the transfer of one bromine atom from adsorbed MoBr<sub>2</sub> to the Mo/N-terminated β-Mo<sub>2</sub>N(001) surface to leave adsorbed MoBr was studied in optB88-vdW//rev-vdW-DF2 (remark: this method puts whole depositions too far uphill), where its reaction energy (each species adsorbed separately) equals 0.15 eV.

the elementary step CH<sub>3</sub>CHO* + * → CH<sub>3</sub>CO* + H* on Ru(0001) was studied in RPBE//rev-vdW-DF2 (remark: not checked against measurements), where its reaction energy (each species adsorbed separately) equals -0.68 eV.

Within r2SCAN+rVV10, the reaction [CH3O3S]* + HfCl4 → Cl* + [CH3O3S]HfCl3 at a full inhibitor layer of methanesulfonic acid (bound by MeSO3H + OH* → CH3SO3* + H2O; 3.4 per nm²), less one molecule per cell, on a-SiO<sub>2</sub> slab with 4.1 surface OH per nm² (simulation cell cross-section 1.45 nm²) (remark: not checked against measurements; one patch of a glass that a learned potential made; the separated products may be too high; the slab has a lower form) is found to have a reaction energy (from the separated reactants to the separated products) of 0.27 eV.

The reaction HfCl3* → HfCl2* + Cl* (further dissociation; following HfCl4 → HfCl3* + Cl*; the grafted Hf is bonded to three O of the surface) on TiO<sub>2</sub> (anatase, clean (101) surface) (periodic surface cell, 1.16 nm²) was studied in HSE06-D3(BJ)//r2SCAN+rVV10 (remark: not checked against measurements), where its reaction energy equals 0.07 eV and its reaction energy (to the product, at the best site found) equals -0.10 eV.